Simulation summary

Q: What does r²SCAN+rVV10 give for Tl4OTe (P2_1/m, #11)?
A: The ΔHf is -0.46 eV atom⁻¹.

Task: estimate the DFT (r2SCAN) result for Mn5Ge (Cmmm, #65).
Answer: average volume per atom 14.8 Å³/atom

Q: What does r²SCAN+U give for perovskite Mn2FeSbO6?
A: The ΔHf is -1.83 eV atom⁻¹.

Task: estimate the r²SCAN+rVV10 result for the (001) surface plane of PbSnS2 (P2_1/m, #11).
Answer: surface energy γ 0.25 J/m^2

Task: estimate the DFT-PBEsol result for Sr2PdSn6 (Cmce).
Answer: incompressibility 52 GPa

Q: What does hybrid DFT (HSE06) give for K2Zn5As4 (Cmcm)?
A: The theoretical bandgap is 1.13 eV.

Q: What does r²SCAN+rVV10 give for neutral V_Se in Bi4GeSe7 (P-3m1, #164)?
A: The net moment change per monovacancy (ΔM_vac) is 0.00 μB.

Task: estimate the DFT (r2SCAN) result for the (010) surface plane of ZrMnGe2 (Pbam, #55).
Answer: surface energy γ 1.54 J/m^2

Q: What does DFT (r2SCAN) give for HfZr31Ga16 (Fmm2)?
A: The magnetization M is 0.00 Bohr magnetons per atom.

Task: estimate the r²SCAN+U result for MgFe2O(AsO4)2 (Pnma, #62).
Answer: theoretical density 4.13 g/cm^3 and E_hull (compound itself excluded from the hull) 66 meV per atom

Task: estimate the DD-RSH-CAM, as a correction to r²SCAN+rVV10 result for the (100) surface plane of CaSnBr4 (C2/m, #12).
Answer: electron affinity χ calculated with DD-RSH-CAM 3.15 eV and ionisation potential of the most stable crystal face calculated with DD-RSH-CAM 7.33 eV

Q: What does r²SCAN+rVV10 give for AgSi2P3 (Cc, #9)?
A: The theoretical density is 3.70 g/cm^3, the E_hull (compound itself excluded from the hull) is 8 meV per atom and the crystal binding energy relative to isolated atoms is 4.05 eV atom⁻¹.

Task: estimate the the study of a defect (r²SCAN, against HSE06's band edges) result for Fe_In in chalcopyrite AgInS2.
Answer: formation energy of the defect with the Fermi level at mid-gap, under growth conditions that favour it 0.32 eV

Q: What does r²SCAN+U with 0.5 eV on V give for the (100) surface plane of AlV3O9 (C2/c, #15) (on: cation, u: V 0.5) (remark: with the H2O split)?
A: The adsorption energy E_ads of H2O on a surface metal or metalloid cation is -1.70 eV.

Task: estimate the DFT (r2SCAN) result for BaNb4O11 (P6_322, #182).
Answer: optical dielectric constant calculated with r2SCAN 5.72

Task: estimate the DFT (r2SCAN) result for neutral V_O in tetragonal CuRh2O4 (μ_O at the O-rich limit).
Answer: formation enthalpy 2.91 eV

Task: estimate the r²SCAN+U+rVV10 result for SrCuO2(O2) (P-1).
Answer: largest site-resolved magnetic moment 0.28 μB, saturation magnetization 0.00 T and energy of the lowest non-ferromagnetic order relative to the ferromagnetic state -42 meV per magnetic atom

Task: estimate the DFT (r2SCAN) result for the (0001) surface plane of Ca3Ni7B2 (R-3m, #166) (remark: on (0001), next to Ca and Ni).
Answer: r2SCAN dissociative adsorption energy of H2 (adjacent fragments) -1.72 eV

Task: estimate the DFT (r2SCAN) result for the (131) surface of La2MgO4 (Cmce).
Answer: surface energy γ 1.14 J/m^2

Q: What does HSE06+D3 give for HgB2C8N8 (P-3m1, #164)?
A: The ΔHf is 0.40 eV atom⁻¹.

Q: What does DFT-PBEsol give for MoZn3 (Pm-3m, #221)?
A: The theoretical bandgap is 0.00 eV.

Q: What does DFT (r2SCAN) give for the (210) surface plane of ScRhSb (F-43m, #216)?
A: The surface energy γ is 1.39 J/m^2.

Task: estimate the r²SCAN+rVV10 result for the (11-20) surface plane of wurtzite InP (P6_3mc, #186).
Answer: surface energy γ 0.77 J/m^2
In the lab, InP (F-43m) shows a surface energy of 0.86 J/m² (single crystal, (110) face, indentation bend fracture).

Q: What does DFT (r2SCAN) give for YTi2N3 (Immm, #71)?
A: The incompressibility is 235 GPa.

Q: What does r²SCAN+U give for spinel MnO2?
A: The theoretical density is 4.40 g/cm^3 and the E_hull (compound itself excluded from the hull) is 67 meV per atom.
Measurements on MnO2 (pyrolusite, P42/mnm) find a density of 5.203 g/cm³ (from unit cell).

Task: estimate the r²SCAN, from the Fermi surface result for Mn3Al4 (Immm, #71).
Answer: mean plasma frequency 3.12 eV

Q: What does DFT (r2SCAN) give for La4AgTe3 (P2/c)?
A: The theoretical density is 6.45 g/cm^3, the E_hull (compound itself excluded from the hull) is 35 meV per atom, the crystal binding energy relative to isolated atoms is 4.58 eV atom⁻¹ and the total density of states (TDOS) at EF is 0.84 per eV per atom.

Q: What does r²SCAN+rVV10 give for Ba4Bi3 (I-43d, #220)?
A: The magnetization M is 0.00 Bohr magnetons per atom.

Q: What does DFT (r2SCAN) give for C40 HfSn2?
A: The average volume per atom is 22.3 Å³/atom.

Q: What does RPBE give for the (01-12) surface plane of Pr2TeS (R3m, #160)?
A: The DFT-RPBE adsorption energy E_ads of H is -0.68 eV.

Q: What does DFT (r2SCAN) give for Cs2RbYBr6 (Fm-3m, #225)?
A: The magnetization M is 0.00 Bohr magnetons per atom.

Q: What does DFT (r2SCAN) give for MgAlBO4 (Pnma)?
A: The theoretical density is 3.46 g/cm^3, the E_hull (compound itself excluded from the hull) is -12 meV per atom and the crystal binding energy relative to isolated atoms is 6.29 eV atom⁻¹.
In experiments on it, the density is 3.48 g/cm³ (sinhalite, single crystal).